First-principles data

According to DFT-HSE06, the (110) surface of Co3Al (Fm-3m) (5.9 Å film) (remark: doubtful) has a work function Φ of 4.52 eV.
At the DFT (LDA) level, a two-dimensional (2D) nanosheet of Sc4C2F3 shows a work function Φ of 4.40 eV.
At the r²SCAN+D3(BJ)-ATM+SOC level, a (10-10)-oriented hexagonal Al3RhLa3Ge2 surface (P-62m) (film thickness 18.7 Å) shows a work function Φ of 2.60 eV.
At the DFT-HSE06 level, a (100)-oriented tetragonal CoHfSi surface (P4/nmm) (film thickness 7.4 Å) shows a work function Φ of 4.03 eV.
At the DFT (LDA) level, the (001) surface of Au5Ag6Ga (Immm) (17.9 Å film) shows a work function Φ of 4.95 eV.
At the DFT-HSE06 level, the (001) surface of TiNb4C4 (I4/m) (4.4 Å film) (remark: doubtful) shows a work function Φ of 3.28 eV.
According to DFT-r2SCAN, a (010)-oriented orthorhombic Mo4TaTi surface (Cmmm) (film thickness 4.8 Å) has a work function Φ of 3.63 eV.
At the DFT-PBEsol level, a (010)-oriented monoclinic Bi4In2Ba3 surface (C2/m) (film thickness 4.9 Å) shows a work function Φ of 3.07 eV.
According to DFT-PBEsol, a (001)-oriented film of ZnSr2Ba2 (film thickness ~13 Å, plane indexed on the ordered lattice, Ca replacing the outermost Sr atoms) has a work function Φ of 2.74 eV.
At the mBEEF level, a (0001)-oriented rhombohedral Nb5Ta2 surface (R-3m) (film thickness 13.3 Å) shows a work function Φ of 3.85 eV.
According to DFT-r2SCAN, a (100)-oriented tetragonal UOS surface (P4/nmm) (film thickness 3.7 Å) (remark: doubtful) has a work function Φ of 4.46 eV.
At the r²SCAN+D3(BJ) level, the (110) surface of Pd2ZnIn (Fm-3m) (6.7 Å film) shows a work function Φ of 4.61 eV.
At the DFT-PBEsol level, a (110)-oriented tetragonal Nb5S2 surface (I4/mmm) (film thickness 11.8 Å) shows a work function Φ of 4.19 eV.
At the DFT-HSE06 level, a (001)-oriented monoclinic Nb5C2 surface (C2/c) (film thickness 13.6 Å) shows a work function Φ of 3.36 eV.
According to DFT-PBEsol, a (100)-oriented tetragonal Sc5PSe4 surface (I4/m) (film thickness 12.8 Å) has a work function Φ of 3.09 eV.
According to DFT-r2SCAN, a (10-11)-oriented film of Al2Ni2Co (film thickness ~9 Å, plane indexed on the ordered lattice, Si replacing the outermost Al atoms) (remark: doubtful) has a work function Φ of 4.52 eV.
At the DFT-HSE06 level, a (100) film of BaAu4As2 (about 12 Å thick (on the ordered crystal's own axes), with Ag for the outermost Au) shows a work function Φ of 3.15 eV.
According to DFT-r2SCAN, a (110)-oriented tetragonal ZrSc4 surface (I4/m) (film thickness 10.1 Å) has a work function Φ of 2.95 eV.
At the DFT-r2SCAN level, a (100)-oriented orthorhombic Ag3Pd surface (Pmmn) (film thickness 9.3 Å) shows a work function Φ of 4.57 eV.
According to BEEF-vdW, the (10-10) surface of Sc3Ir2In3 (P-62m) (19.2 Å film) has a work function Φ of 3.70 eV.
At the DFT-HSE06 level, a (100)-oriented tetragonal InPt8 surface (I4/mmm) (film thickness 8.4 Å) shows a work function Φ of 5.26 eV.
At the DFT-r2SCAN level, a (001)-oriented tetragonal Pb8Te surface (I4/mmm) (film thickness 5.0 Å) (remark: doubtful) shows a work function Φ of 3.67 eV.
According to DFT-HSE06, the (100) surface of TiTa2W2Mo4 (C2/m) (12.8 Å film) has a work function Φ of 4.30 eV.
At the optB88-vdW level, a (101)-oriented tetragonal Nb2TaO6 surface (P4_2/mnm) (film thickness 8.6 Å) shows a work function Φ of 4.40 eV.
According to optB86b-vdW, a (010)-oriented orthorhombic Al2GaAg3 surface (Pmmn) (film thickness 17.5 Å) has a work function Φ of 4.22 eV.
According to MGGAC, a (100)-oriented tetragonal SnCo2Zr2 surface (P4/mbm) (film thickness 3.5 Å) has a work function Φ of 3.55 eV.
According to HISS, a (100)-oriented tetragonal Fe4ScAs2 surface (P4_2/mnm) (film thickness 10.4 Å) (remark: doubtful) has a work function Φ of 4.75 eV.
At the r²SCAN+rVV10 level, a two-dimensional (2D) nanosheet of orthorhombic MoNbSe3Te (Pmn2_1) (3L) (remark: doubtful) shows a work function Φ of 5.66 eV.
At the HISS level, a (010)-oriented monoclinic InPt2Ca2 surface (C2/c) (film thickness 11.3 Å) shows a work function Φ of 3.40 eV.
At the r²SCAN+rVV10 level, a (100)-oriented tetragonal Al3PdSr surface (I4mm) (film thickness 10.8 Å) shows a work function Φ of 3.84 eV.
At the HISS level, a (10-10)-oriented hexagonal Bi2In6Ni surface (P-62m) (film thickness 20.6 Å) shows a work function Φ of 4.27 eV.
According to DFT-PBEsol, a (100)-oriented film of BiIn2Sr (film thickness ~10 Å, plane indexed on the ordered lattice, Ga replacing the outermost In atoms) has a work function Φ of 3.48 eV.